Crystal, Space group, Case, Method, Remark, Result
Al_2 cluster supported on a MoTe2 monolayer, -, "lowest-energy geometry found, no chemical reaction with the support", rev-vdW-DF2, the same calculation in r2SCAN+rVV10 missed its lab check, "binding energy per atom relative to isolated adatoms (positive = bound) 0.23 eV; energy required to detach a single atom from the cluster onto the bare surface as an isolated adatom 0.46 eV; energy per atom above the bulk-metal reference 1.79 eV; average binding energy per atom of the supported cluster, free-atom reference (positive = bound) 1.56 eV"
atomic S on the stepped Ir(211) surface, -, "1.4 S atoms/nm², most stable site", rev-vdW-DF2, this method missed its lab check on pure metals, S adsorption energy E_ads referenced to gas-phase H2S minus H2 (negative values are exothermic) -2.54 eV
Mo, No. 229, "substitutional-interstitial Mn-H pair (Mn on the Mo site), 108 atoms in the defect-free supercell", r²SCAN, -, Mn–H separation in the most stable configuration found 1.75 angstrom
the reaction CH3N(CH)CH2CH2N(CH3)CH3* → CH3N(CH3)CH2CH2NCH3* + CH* on Al-terminated Ni2Al3(10-11), -, -, rev-vdW-DF2, not checked against measurements, "reaction energy E_rxn, non-interacting separate adsorbates -1.69 eV"
Ge vacancy near the SiO2/Ge(001) interface, -, "2.0 Å on the Ge side of interface 1, site bonded to 4 Ge atoms", HSE, one site in one model; this method missed its lab check, "isotropic hyperfine coupling constant A_iso of the 73Ge nucleus with the most spin density, charge state -1 -155.3 MHz"
"amorphous mixed oxide of indium, gallium and zinc in the atomic proportions 1:2:1", -, "O atom (bonded to 1 In, 2 Ga and 1 Zn; 3.78 Å from the defect) at an O vacancy (charge 0; the missing O was bonded to 1 In, 1 Ga and 1 Zn; nearest metals Ga at 1.7 Å, In at 1.8 Å, Zn at 1.9 Å, Ga at 3.7 Å and In at 4.0 Å)", r²SCAN, not checked against measurements; a learned potential made the glass; with the core hole its sign may differ, "initial-state O 1s core-level binding energy shift relative to the O average in the defect-free film -0.40 eV; O 1s binding energy shift in the initial-state approximation, relative to the same atom without the defect -0.07 eV"
N vacancy plus H close to the interface between Al2SiO5 and the (0001) face of GaN, -, "0.8 Å inside GaN from interface 2, Al2SiO5/GaN on the (000-1) N face", HSE, one site in one model; its depth differs with its charge, "total spin magnetic moment (q = -2) 0.00 μ_B; shortest bond distance from the H atom, to a neighbouring Si, charge state -2 1.449 angstrom; q_IAO(H), charge state -2 -0.20 e"
CH3 on acac-precovered (2.5 nm⁻²) Al-terminated RuAl(100), -, "1.61 nm² cell, acac: acetylacetonate", r2SCAN+rVV10//rev-vdW-DF2, the same calculation in rev-vdW-DF2 missed its lab check on clean surfaces; the clean surface's cell may differ in width, coverage-induced change in adsorption energy from the clean surface (positive if weaker) 0.01 eV
Cu2O, Pn-3m, "Zn on Cu's site next to a vacancy of Cu, charge 0, atom: O with 3 Cu at 1.86 to 1.87 Å and 1 Zn at 2.02 Å, 1.6 Å from the defect", r²SCAN, -, net Bader charge on O in the ground state -1.13 e; defect-induced change in the Bader charge on oxygen -0.03 e
clean TiN(100) after replacing N with 3 Cl at 2.8 nm⁻², -, "recoil ejection of TiCl4 from the surface, 8.415 eV recoil along the outward surface normal applied to TiCl4 as a unit, bridging ligands included, 1 Ti-N and 4 Cl-Ti surface bonds, Ti 0.48 Å beneath the topmost atom, 0.71 nm² supercell, T = 0 K, single MD trajectory", r2SCAN molecular dynamics, -, atomic-sphere magnetic moment of the TiCl4 group at t = 19.22 fs 0.00 μ_B; atomic-sphere magnetic moment of the TiCl4 group at t = 41.68 fs 0.27 μ_B; atomic-sphere magnetic moment of the TiCl4 group at t = 66.94 fs 0.15 μ_B; atomic-sphere magnetic moment of the TiCl4 group at t = 100.62 fs 0.34 μ_B; atomic-sphere magnetic moment of the TiCl4 group at t = 139.92 fs 0.48 μ_B
a-HfO2 (6.7 OH/nm²), -, "C atom (bonded to 3 H and N; one of 2 alike) of intact adsorbed SiH3(NMe2), adsorbed at a surface density of 0.84 × 10¹⁴ per cm²", PBEsol ΔSCF on r2SCAN+rVV10 geometries, "not checked against measurements; one small patch, and a learned potential made the glass", core-level C 1s binding-energy shift (relative to C bonded to 3 H and N in gaseous SiH3(NMe2)) -1.15 eV
wurtzite InN, No. 186, "vanadium at the In position, defect charge +2, conc. 1E20 cm-3, temp. 300 K, relaxation-time approx., w/o free-carrier scattering", HSE06 (partly with r2SCAN force constants) + T-matrix and Boltzmann transport, "the same calculation in r2SCAN missed its lab check on dopants that give free carriers; the defect's scattering is probably a little low; the change in the bonds probably reaches beyond the atoms calculated; from a small supercell, whose images affect the defect strongly", frequency below which phonons contribute 50% of κ_L 1.5 THz; Λ_ph at 50% cumulative κ_ph 550 nm
gaseous Al(C2H5)2(OH), -, -, ωB97X-D3(BJ), -, μ_tot 1.29 D
pristine Co(0001), -, "intact adsorbed SiH(NMe2)3, adsorbed at a surface density of 1.19 × 10¹⁴ per cm²", r2SCAN on r2SCAN+rVV10 geometries, "at best metastable, as a reacted form is lower", work function after adsorption 3.48 eV
a-Ga-Zn-O (cation ratio Ga:Zn = 1:2), -, "O atom (bonded to 2 Ga and 1 Zn at 1.86 to 2.10 Å), pristine, quenched model 6", r²SCAN, such values missed their lab check; a learned potential made the glass, ¹⁷O quadrupolar coupling constant C_Q 6.22 MHz; quadrupolar asymmetry parameter η_Q 0.02
H2 adsorbed on Rh(111) with an F precoverage of 11.9 nm⁻², -, simulation cell of 1.01 nm² in the surface plane, RPBE//rev-vdW-DF2, the same calculation in rev-vdW-DF2 missed its lab check on clean surfaces, energy of adsorption (negative = exothermic) 0.05 eV